Q: What does B3LYP give for In<sub>2</sub>GaPAs<sub>2</sub> (Pm, No. 6) (remark: doubtful: it includes the strain energy of another functional's geometry)?
A: The mixing energy relative to In<sub>3</sub>PAs<sub>2</sub> and Ga<sub>3</sub>PAs<sub>2</sub> in the Pm structure is 19.88 meV/atom.